First-principles data

Crystal & Space group & System & experiment & Functional & Remark & Surface energy γ [J m-2] \\
\hline
Zn$_2$CaSb$_2$ (10-11) & P-3m1 & 13.8 Å thick & - & SevenNet-0 (machine-learned potential) & - & 0.3 \\
wurtzite ZnS & P63mc & (10-10) surface, 9.8 Å film & - & r2SCAN & - & 0.5 \\
HfSiC$_2$ (11-20) & R3m & 8.3 Å thick & - & WC & doubtful: it includes the strain energy of another functional's geometry & 1.8 \\
ScLa$_3$ (0001) & P6$_3$/mmc & 8.5 Å thick & - & PET-OMat-S (machine-learned potential) & - & 0.7 \\
ZnSb$_2$O$_6$ (100) & P4$_2$/mnm & 4.7 Å thick & - & PBEsol & - & 1.1 \\
ScB$_2$N$_3$ (100) & C2/m & 10.9 Å thick & - & PET-OMAD-S (machine-learned potential) & - & 0.4 \\
InTaSe$_2$ (11-20) & P-6m2 & 10.2 Å thick & - & PBEsol & - & 0.9 \\
α-Ta (110) & - & 7.0 Å thick & Ta (bcc, Im-3m): mean surface energy 2.9 J/m² (value for 0 K) & r2SCAN+rVV10 & doubtful: it includes the strain energy of another functional's geometry & 2.8 \\
LuF$_3$ (0001) & P-3c1 & 6.8 Å thick & - & PBE & - & 0.4 \\
GaIn$_4$P$_3$As$_2$ (11-20) & R3m & 6.2 Å thick & - & PBEsol & - & 0.6 \\
Ru$_2$GeSi (001) & P2$_1$ & 4.8 Å thick & - & PBEsol & - & 2.3 \\
NbWMo & Fmm2 & (010) surface, 4.5 Å film & - & PET-OMat-S (machine-learned potential) & - & 2.6 \\